Computed values

ordered In0.25Ga0.25Al0.5P0.75As0.25 (#8) | DFT (PBEsol) | mean clamped-ion dielectric constant 9.985 | directionally averaged long-wavelength refractive index 3.160
BaCu2S2 (#141) | DFT (PBEsol) | mean clamped-ion dielectric constant 6.227 | directionally averaged long-wavelength refractive index 2.495 | lowest zone-centre optic mode frequency (negative when imaginary) 21.81 1/cm
Ba2SrCdS4 (#10) | DFT (PBEsol) | mean clamped-ion dielectric constant 5.952 | directionally averaged long-wavelength refractive index 2.440
ordered Mg0.75Cd0.25S0.25Se0.25Te0.5 (#8), at 1 GPa | r²SCAN+D3(BJ) | mean clamped-ion dielectric constant 5.043 | directionally averaged long-wavelength refractive index 2.246